DFT results

Crystal, System, Functional, Remark, ω_harm [cm-1]
alpha-cristobalite SiO2 (101) surface carrying 4.9 × 10¹⁴ single silanols/cm², "band of the bend of OH bonded to Si (mixed with the Si-O stretch of OH bonded to Si; motion of the slab's own bonds; the 3rd highest in wavenumber of 4 such; one mode per cell) at the reacting site after the step O-Ru(C5H5)* + HCOOH → O-Ru(O2CH)* + CpH (earlier: RuCp2 binds at O-H and loses Cp as CpH), lateral cell size 1.6 nm²", PBEsol, such values missed their lab check in r2SCAN+rVV10; the product may have lower forms, 898